Computed values

At the PBEsol level, Li3Ir8Ge5 (Pm-3m) shows an energy of formation of -0.3 eV per atom.
According to r²SCAN, Ni9Pd2B10 (C2/m) has a net moment of 0.0 μB per atom.